Simulation summary

4H-SiC, Si-C pair (Si(C)–C(i)), 4H polytype, charge +1, spin 1/2, on the quasi-cubic site of C, about Cs symmetry, nucleus: Si with 4 C at 1.85 to 1.88 Å, 2.76 Å from the atom with the most spin, mean of 2 alike / PBEsol on HSE06 geometries (remark: this charge is never the stable one) / spin-up minus spin-down electron count in the atom's Voronoi cell: 0.039 electrons